According to r2SCAN, AcSi₃ (space group P6₃/mmc) has a phonon-limited resistivity at room temperature along the most conductive direction (r2SCAN) of 11.56 μΩ cm.